Computed values

Mg4LaCePtCu (No. 38)
functional: DFT (PBEsol)
volume per atom: 22 A^3/atom

Cs2BaI4 (No. 12)
functional: hybrid DFT (HSE06)
volume per atom: 55 A^3/atom